Crystal & Space group & Theory & Result \\
\hline
Ba4Pd2PtO10 & P21/c & r2SCAN & first-neighbor distance r(Pd–O) 1.97 Å; first-neighbor distance r(Pt–O) 2.02 Å; first-neighbor distance r(Ba–O) 2.53 Å \\
RbNaIn2Br6 & No. 146 & r²SCAN+rVV10 & in-plane (ab) electron effective mass 0.52 mₑ; electron effective mass m_e* along the c direction 0.73 mₑ \\
YbRh2Ge2 & I4/mmm & HSE06 & computed band gap E_g 0.00 eV \\
YCrF6 & C2/m & HSE06 & largest unsigned sphere-projected magnetic moment among chromium sites 2.41 μB \\